DFT results

Crystal, Theory, Remark, log10 of the desorption rate constant in s⁻¹ at 200 °C, log10 of the desorption rate constant in s⁻¹ at 300 °C, log10 of the desorption rate constant in s⁻¹ at 400 °C
CH2CCH2 adsorbed on Mo/Si-terminated tetragonal MoSi2(110), detailed balance with unit sticking on rev-vdW-DF2, this method missed its lab check on binding energies, -7.5, -3.0, 0.1
HI adsorbed on Mo(321), detailed balance with unit sticking on RPBE//rev-vdW-DF2, the same calculation in rev-vdW-DF2 missed its lab check on binding energies, 11.0, 11.7, 12.1